Task: estimate the GGA-PBEsol result for the band of the C-O stretch of CO bonded to Mo (the lower in wavenumber of 2 such; 2 modes per cell) at the reacting site after the step Mo(CO)6 → Mo(CO)5* + CO on (1̄11) facet of monoclinic HfO₂ hydroxylated to 2.3 terminal and 2.3 bridging OH sites per nm² (cell area 1.3 nm²) (remark: the product may have lower forms).
Answer: mean internuclear distance r of the bonds taking part in the stretch 1.155 Å

Task: estimate the rev-vdW-DF2 result for the band of the O-H stretch of OH bonded to two Al and Hf (one mode per cell) at the reacting site after the step O-H* + Hf(OMe)4 → O-Hf(OMe)3* + MeOH on hydroxylated (0001) surface of α-Al₂O₃ at a bridging OH coverage of 15.3 nm⁻² (cell area 1.4 nm²) (remark: the product may have lower forms).
Answer: mean internuclear distance r of the bonds taking part in the stretch 0.978 Å